Simulation summary

Calculations on atomic Cl on the Mo/Si-terminated tetragonal MoSi2(110) surface (1.9 Cl atoms/nm², most stable site) with rev-vdW-DF2 yield a height of Cl above the clean surface's top atoms of 2.41 Å, a distance from Cl to the nearest Mo of 2.39 Å and a Bader charge of Cl of -0.56 e.